Calculated properties

PBEsol gives L12 InAg3 (at 5 GPa) (remark: doubtful) a density of states within about 0.2 eV of the Fermi energy of 0.281 states/eV per atom.